First-principles data

| Crystal | Space group | Case | lab value | Functional | Remark | Result |
|---|---|---|---|---|---|---|
| In5P4As | Imm2 | -3% uniaxial strain along [010] | - | GGA-PBE | - | cell length a 4.250 angstrom; unit-cell parameter b 20.59 angstrom; cell length c 6.091 angstrom; mass per unit volume 4.816 g/cm3; mean distance to the closest neighbouring atom 2.570 angstrom; distance from phosphorus to the closest atom in its first coordination shell 2.561 angstrom |
| HgZn4S4Se | R3m | - | - | GGA-PBEsol | - | ΔH_f -0.63 eV atom⁻¹ |
| Ti3Mo3Al2C4 | P-3m1 | at 8 GPa | - | TPSS | doubtful: the average over energy may be far from the value at the Fermi level itself, and can even change the other way | D(E) averaged from about 0.4 eV below to about 0.4 eV above E_F 0.434 states/eV per atom |
| tungstia | P-421m | - | WO3 (P21/c): density = 7.16 g/cm³ | GGA-PBEsol | - | mass per unit volume 6.897 g/cm3; mean distance to the closest neighbouring atom 1.808 angstrom; cell length a 7.608 angstrom; cell length c 3.857 angstrom; shortest W nearest-neighbor distance 1.793 angstrom |
| W2MoO9 | P4/mmm | under 10 GPa pressure | - | rSCAN | - | computed bandgap 0.19 eV |
| YScGaN3 | P3m1 | on the lattice of YScInN3 | - | mBJ | - | computed direct gap E_g,dir 2.727 eV |
| WMoO6 | Amm2 | under uniaxial strain of +3% in the [010] direction, other dimensions fixed | - | r²SCAN | - | total energy per atom referenced to zero strain 5.217 meV per atom; tension-positive uniaxial stress 4.306 GPa |
| Y2In3N5 | R-3m | using the Y2Sc3N5 cell parameters | - | revPBE | - | computed direct gap E_g,dir 1.723 eV |
| c-sodium tetrathioantimonate | - | under uniaxial strain of +2% in the [111] direction, other dimensions fixed | - | GGA-PBEsol | - | mean distance to the closest neighbouring atom 2.565 angstrom; distance from sodium to the closest atom in its first coordination shell 2.910 angstrom; longest Na–neighbour distance in the first coordination sphere 2.971 angstrom |
| Zr3TiSnAl3 | Pm | - | - | PW91 | doubtful: it includes the strain energy of another functional's geometry | ΔH_f -0.41 eV atom⁻¹ |
| InAl2N3 | Cmc21 | ε_biax = -1% in the (001) plane | - | PBE0@PBE | - | computed direct gap E_g,dir 4.245 eV |
| NaCl-type tin antimonide | - | +0.5% uniaxial deformation along [001] | - | MACE-MPA-0 (machine-learned potential) | - | total energy per atom referenced to zero strain 0.264 meV per atom; tension-positive uniaxial stress 0.572 GPa |